Simulation summary

According to r²SCAN+U, K₃V₃O₈ (space group P3̄m1) has a density of states effective mass for electrons of 18 m_0, a conduction band effective density of states Nc at 300 K of 1.9e+21 cm^-3, an energy offset of the next same-spin conduction band of 0.57 eV, a mh* of 5.0 m_0, a valence band DOS mass of 9.2 m_0 and an effective density of states in the valence band at 300 K of 7e+20 cm^-3. At the DFT (r2SCAN) level, Li₃Bi₂ScS₆ (space group C2/m) shows a density of states effective mass for electrons of 0.77 m_0, a conduction band effective density of states Nc at 300 K of 1.7e+19 cm^-3, an energy offset of the second conduction band from the first of 0.50 eV, a mh* of 0.41 m_0, a valence band DOS mass of 0.56 m_0 and an effective density of states in the valence band at 300 K of 1.1e+19 cm^-3. At the DFT (r2SCAN) level, Ag₂MgO₄ (space group I4₁/a) shows a density of states effective mass for electrons of 2.1 m_0, a conduction band effective density of states Nc at 300 K of 7.4e+19 cm^-3, an energy offset of the second conduction band from the first of 0.69 eV, a mh* of 5.6 m_0, a valence band DOS mass of 12 m_0 and an effective density of states in the valence band at 300 K of 1.1e+21 cm^-3. According to r²SCAN+rVV10, La₂PdSe₃ (space group Pnma) has a density of states effective mass for electrons of 1.7 m_0, a conduction band effective density of states Nc at 300 K of 5.4e+19 cm^-3, an energy offset of the second conduction band from the first of 0.00 eV, a mh* of 1.5 m_0, a valence band DOS mass of 3.4 m_0 and an effective density of states in the valence band at 300 K of 1.6e+20 cm^-3. At the DFT (r2SCAN) level, RaMgPH (space group P3m1) shows a density of states effective mass for electrons of 1.5 m_0, a conduction band effective density of states Nc at 300 K of 4.8e+19 cm^-3, an energy offset of the second conduction band from the first of 1.31 eV, a mh* of 1.1 m_0, a valence band DOS mass of 1.1 m_0 and an effective density of states in the valence band at 300 K of 3e+19 cm^-3. According to r²SCAN+rVV10, C9H12OS5 (space group P-1) has a density of states effective mass for electrons of 3.7 m_0, a conduction band effective density of states Nc at 300 K of 1.8e+20 cm^-3, an energy offset of the second conduction band from the first of 0.27 eV, a mh* of 4.2 m_0, a valence band DOS mass of 3.9 m_0 and an effective density of states in the valence band at 300 K of 1.9e+20 cm^-3. At the r²SCAN+rVV10 level, Ba2CuCl6 (space group P21/c) shows a density of states effective mass for electrons of 12 m_0, a conduction band effective density of states Nc at 300 K of 1.1e+21 cm^-3, an energy offset of the next same-spin conduction band of 0.00 eV, an opposite-spin CB edge relative to the overall CB minimum of 4.13 eV, a mh* of 14 m_0 and a valence band DOS mass of 5.9 m_0. According to r²SCAN+rVV10, Na4Au2BiSb (space group Amm2) has a density of states effective mass for electrons of 0.58 m_0, a conduction band effective density of states Nc at 300 K of 1.1e+19 cm^-3, an energy offset of the second conduction band from the first of 0.14 eV, a mh* of 0.30 m_0, a valence band DOS mass of 1.3 m_0 and an effective density of states in the valence band at 300 K of 3.7e+19 cm^-3. According to DFT (r2SCAN), LaCeCu₂O₂Se₂ (space group P4mm) has a density of states effective mass for electrons of 1.4 m_0, a conduction band effective density of states Nc at 300 K of 4.3e+19 cm^-3, an energy offset of the next same-spin conduction band of 0.07 eV, an opposite-spin CB edge relative to the overall CB minimum of 0.39 eV, a valence band DOS mass of 12 m_0 and an effective density of states in the valence band at 300 K of 1.1e+21 cm^-3. At the r²SCAN+U level, NiPtF₆ (space group R3̄) shows a density of states effective mass for electrons of 10 m_0, a conduction band effective density of states Nc at 300 K of 8.4e+20 cm^-3, an energy offset of the next same-spin conduction band of 0.03 eV, an opposite-spin CB edge relative to the overall CB minimum of 0.01 eV, a mh* of 4.2 m_0 and a valence band DOS mass of 6.4 m_0. According to r²SCAN+rVV10, Na₂AgSb (space group Cmcm) has a density of states effective mass for electrons of 0.55 m_0, a conduction band effective density of states Nc at 300 K of 1e+19 cm^-3, an energy offset of the second conduction band from the first of 0.01 eV, a mh* of 0.54 m_0, a valence band DOS mass of 0.57 m_0 and an effective density of states in the valence band at 300 K of 1.1e+19 cm^-3. At the r²SCAN+rVV10 level, K₄Ag₂AsP (space group Amm2) shows a density of states effective mass for electrons of 0.52 m_0, a conduction band effective density of states Nc at 300 K of 9.4e+18 cm^-3, an energy offset of the second conduction band from the first of 0.28 eV, a mh* of 3.0 m_0, a valence band DOS mass of 3.0 m_0 and an effective density of states in the valence band at 300 K of 1.3e+20 cm^-3. At the r²SCAN+rVV10 level, C₁₀H₈N₂O (space group P1̄) shows a density of states effective mass for electrons of 11 m_0, a conduction band effective density of states Nc at 300 K of 9e+20 cm^-3, an energy offset of the second conduction band from the first of 0.18 eV, a mh* of 6.8 m_0, a valence band DOS mass of 5.8 m_0 and an effective density of states in the valence band at 300 K of 3.5e+20 cm^-3. According to r²SCAN+U+rVV10, CsLiFe₂Cl₈ (space group C2/m) has a density of states effective mass for electrons of 16 m_0, a conduction band effective density of states Nc at 300 K of 1.6e+21 cm^-3, an energy offset of the next same-spin conduction band of 0.00 eV, a mh* of 4.2 m_0, a valence band DOS mass of 4.9 m_0 and an effective density of states in the valence band at 300 K of 2.8e+20 cm^-3. According to r²SCAN+rVV10, Rb2NaInSb2 (space group Ibam) has a density of states effective mass for electrons of 1.9 m_0, a conduction band effective density of states Nc at 300 K of 6.5e+19 cm^-3, an energy offset of the second conduction band from the first of 0.13 eV, a mh* of 0.92 m_0, a valence band DOS mass of 1.7 m_0 and an effective density of states in the valence band at 300 K of 5.4e+19 cm^-3. At the r²SCAN+U+rVV10 level, RbZnNiCl6 (space group C2) shows a density of states effective mass for electrons of 10 m_0, a conduction band effective density of states Nc at 300 K of 8.4e+20 cm^-3, an energy offset of the next same-spin conduction band of 1.82 eV, a mh* of 14 m_0, a valence band DOS mass of 15 m_0 and an effective density of states in the valence band at 300 K of 1.5e+21 cm^-3.